DFT results

A neutral Mg antisite on the Sb site in Mg6GaSb (magnesium gallium antimonide) [Pmm2] (supercell size: 32 atoms, reference: pure elements) was studied in GGA-PBE (remark: doubtful: it includes the strain energy of another functional's geometry), where its E_f equals 0.48 eV. A neutral Cu antisite on the As site in NaCuAs (sodium copper arsenide) [P63/mmc] (supercell size: 24 atoms, reference: pure elements) was studied in MACE-MPA-0 (machine-learned potential), where its E_f equals 1.62 eV. Within DFT-LDA, a neutral Na vacancy in Na2ClBr [R-3m] (28-atom cell, from the pure elements) is found to have an E_f of 4.52 eV. A neutral Fe antisite on the Sn site in L21 Ru2FeSn (supercell size: 32 atoms, reference: pure elements) was studied in GGA-PBEsol, where its E_f equals 1.13 eV. A neutral Cu-site vacancy in Mo-Ag-Cu compound Mo2Ag2Cu [I4mm] (supercell size: 25 atoms, reference: pure elements) was studied in GGA-PBE, where its E_f equals 1.22 eV. A neutral Bi-on-Sb antisite (site 1 of 3) in BiSb3Te6 [Cm] (30-atom cell, from the pure elements) was studied in revPBE+D3 (remark: doubtful: it includes the strain energy of another functional's geometry), where its E_f equals -0.20 eV. Within GGA-PBEsol, a neutral O vacancy (site 1 of 3) in BaLaAlO4 [I4mm] (35-atom cell, from the pure elements) is found to have an E_f of 6.32 eV. A neutral N vacancy in In4P3N [P-43m] (32-atom cell, from the pure elements) was studied in GGA-PBEsol (remark: doubtful: it includes the strain energy of another functional's geometry), where its E_f equals 1.41 eV. Within GGA-PBE, a neutral N interstitial in YSc5N6 [C2/m] (24-atom cell, from the pure elements) is found to have an E_f of 2.94 eV. Within r²SCAN, a neutral interstitial F atom in half-Heusler TiCoSb (supercell size: 24 atoms, reference: pure elements) is found to have an E_f of 0.62 eV. Within WC, a neutral F self-interstitial in MnNiF4 (manganese nickel fluoride) [Cmmm] (supercell size: 24 atoms, reference: pure elements) (remark: doubtful: it includes the strain energy of another functional's geometry) is found to have an E_f of -1.49 eV. A neutral interstitial C atom in R8 Ge (supercell size: 32 atoms, reference: pure elements) was studied in rev-vdW-DF2 (remark: doubtful: it includes the strain energy of another functional's geometry), where its E_f equals 2.70 eV. Within PBE+D3(BJ), a neutral Se-site vacancy (site 7 of 7) in ordered GaSe0.875S0.125 [P3m1] (supercell size: 48 atoms, reference: pure elements) is found to have an E_f of 2.77 eV. A neutral P-site vacancy (next to 4 Nb and 2 Ta) in ordered Ta0.5Nb0.5P [Imm2] (supercell size: 36 atoms, reference: pure elements) was studied in GGA-PBE (remark: doubtful), where its E_f equals 4.09 eV. A neutral Si vacancy (site 4 of 5) in Ge3Si5 [Cm] (32-atom cell, Ge-rich) was studied in GGA-PBEsol (remark: doubtful: it includes the strain energy of another functional's geometry), where its E_f equals 3.08 eV. Within SevenNet-0 (machine-learned potential), a neutral O vacancy (site 4 of 5) in Sc2TiSiO7 [Cm] (33-atom cell, from the pure elements) is found to have an E_f of 6.57 eV. A neutral As-site vacancy in SrMg2As2 (strontium magnesium arsenide) [P-3m1] (biaxially strained by -3% in the (0001) plane (ordered-cell indices), supercell of 30 atoms, chemical potentials of the pure elements) was studied in PET-OMat-S+D3(BJ) (machine-learned potential), where its E_f equals 3.23 eV. Within GGA-PBEsol, a neutral Si-site vacancy (next to 4 Sn) in ordered Sn0.25Ge0.125Si0.625 [R3m] (supercell size: 32 atoms, reference: pure elements) is found to have an E_f of 1.02 eV. A neutral Ge self-interstitial in GeSi5 [Imm2] (30-site supercell, μ_Ge at the Ge-rich limit) was studied in TPSS (remark: doubtful: it includes the strain energy of another functional's geometry), where its E_f equals 3.88 eV. Within r²SCAN+SOC, a neutral Ta-site vacancy in ordered TaAs0.5P0.5 [P-6m2] (supercell size: 36 atoms, reference: pure elements) (remark: doubtful: it includes the strain energy of another functional's geometry) is found to have an E_f of 4.17 eV. Within GGA-PBEsol, a neutral Si-site vacancy (site 4 of 4) in TiTaSi4 (titanium tantalum silicide) [Amm2] (supercell size: 30 atoms, reference: pure elements) is found to have an E_f of 0.41 eV. A neutral Zr antisite on the Hf site in HfZr2S6 (hafnium zirconium sulfide) [P-3m1] (supercell size: 36 atoms, reference: pure elements) was studied in rev-vdW-DF2, where its E_f equals 0.06 eV. A neutral interstitial H atom in HfZrCN [R3m] (supercell size: 28 atoms, reference: pure elements) was studied in MACE-MPA-0 (machine-learned potential), where its E_f equals 1.03 eV. A neutral Mg antisite on the Zn site (site 3 of 3) in ordered Mg0.4Zn0.6S [Cm] (supercell size: 30 atoms, reference: pure elements) was studied in r²SCAN, where its E_f equals -1.33 eV.